Q: What does TM give for In2GeS5 in #1?
A: The harmonic average of the effective mass of holes over crystal directions is 0.874 m_e.

Q: What does rVV10 give for Mo2Se3Te in #160?
A: The harmonic average of the effective mass of holes over crystal directions is 1.189 m_e.

Task: estimate the MS0 result for GaAlBSb3 in #8.
Answer: harmonic average of the effective mass of holes over crystal directions 0.139 m_e

Task: estimate the PBEsol result for CuPN2 in #122 (ε_[001] = -0.8%, uniaxial).
Answer: harmonic average of the effective mass of holes over crystal directions 1.761 m_e, 50th-percentile optical transition energy 7.318 eV, strain energy 0.429 meV atom⁻¹ and σ_uniaxial (tensile > 0) -1.717 GPa

Task: estimate the r2SCAN result for Pb2GeS3 in #38 (remark: doubtful).
Answer: harmonic average of the effective mass of holes over crystal directions 0.358 m_e

Q: What does PBEsol give for SnCl2F in I4/mmm (remark: doubtful)?
A: The harmonic average of the effective mass of holes over crystal directions is 0.491 m_e.

Task: estimate the r2SCAN result for Ga2Si2O7 in #12.
Answer: harmonic average of the effective mass of holes over crystal directions 1.621 m_e

Task: estimate the SCAN+rVV10 result for Hf2CN4 in #164.
Answer: harmonic average of the effective mass of holes over crystal directions 1.329 m_e

Task: estimate the PBEsol result for InAl4P4As in #160.
Answer: harmonic average of the effective mass of holes over crystal directions 0.333 m_e

Q: What does r²SCAN+D3(BJ) give for C4Br4S3 in #2 (remark: doubtful)?
A: The harmonic average of the effective mass of holes over crystal directions is 2.865 m_e.

Task: estimate the r²SCAN+rVV10 result for C8H12S4 in #2 (pressure: 0.5 GPa) (remark: doubtful).
Answer: harmonic average of the effective mass of holes over crystal directions 2.041 m_e

Task: estimate the rev-vdW-DF2 result for sulfur(IV) oxide in #41 (pressure: 1.5 GPa).
Answer: harmonic average of the effective mass of holes over crystal directions 1.704 m_e

Task: estimate the PBEsol result for AuRhS2 in #194.
Answer: harmonic average of the effective mass of holes over crystal directions 0.922 m_e, arithmetic mean of the Voigt and Reuss shear moduli 33.04 GPa, E_Hill 90.67 GPa, single-crystal elastic constant C11 144.5 GPa and single-crystal elastic constant C12 69.41 GPa

Experiment gives unstrained TiO2 (anatase, I41/amd) a hole mass of 0.8 m_e (298 K).
Task: estimate the GFN1-xTB (tight binding) result for ramsdellite-type titania (ε = +3% along [010], all other strain components zero).
Answer: harmonic average of the effective mass of holes over crystal directions 1.241 m_e, strain energy 7.372 meV atom⁻¹ and σ_uniaxial (tensile > 0) 7.728 GPa

Q: What does r2SCAN give for NaLa2TlSe3S in #12 (C2/m atomic arrangement with 50% mixed pairs)?
A: The harmonic average of the effective mass of holes over crystal directions is 0.362 m_e and the total energy with respect to the Pm-ordered phase is 8.733 meV atom⁻¹.

Q: What does optB88-vdW give for 1T-hafnium diselenide (ε_[0001] = -1.5%, uniaxial)?
A: The harmonic average of the effective mass of holes over crystal directions is 0.417 m_e, the strain energy is 0.743 meV atom⁻¹ and the σ_uniaxial (tensile > 0) is -0.643 GPa.